Computed values

Formula & Symmetry & Theory & r²SCAN+U emission energy E$_{em}$ of Mn²⁺ [eV] \\
\hline
cubic MgZrF$_{6}$ & - & r²SCAN+U, scaled to measurement & 2.09 \\
Mg4ZnSe5 & R3m & r²SCAN+U, scaled to measurement & 2.34 \\
Cd4Te6O13Cl6 & P-1 & r²SCAN+U, scaled to measurement & 1.93 \\
RbKZnI4 & P21/m & r²SCAN+U, scaled to measurement & 2.29 \\